[PBE+D3(BJ)] Ga5PAs4 (R3m, No. 160), (0001) in-plane biaxial strain of +1%: hole mass (harmonic mean over directions) = 0.095 m_e